(10-14) MgCl2, ligand transfer Cl* + BBr3 → Br* + BClBr2, which hands Br to a top Mg atom (originally bonded to 5 Cl), 1.56 nm² cell / r2SCAN+rVV10 / bond distance of the new Br–Mg bond in the final state: 2.54 Å